compound	theory	remark	energy change on segregation from the lowest-energy site in bulk Ru (negative if energetically favourable) [eV]
Nb diffusion along the Σ7 (21-30)[0001] symmetric tilt grain boundary in hcp Ru	PBEsol	the same calculation in r2SCAN missed its lab check	-1.23